{"compound": "HfNb2C3", "space_group": "Immm, orthorhombic", "method": "r²SCAN", "states at the Fermi level [per eV per atom]": 0.29}
{"compound": "Ti3Fe20B6", "space_group": "Fm-3m", "method": "r²SCAN", "states at the Fermi level [per eV per atom]": 0.66}
{"compound": "CsFeIrO6", "space_group": "P312, trigonal", "method": "r2SCAN+U", "states at the Fermi level [per eV per atom]": 0.24}
{"compound": "YAuAl2", "space_group": "Cmcm", "method": "r²SCAN", "states at the Fermi level [per eV per atom]": 0.26}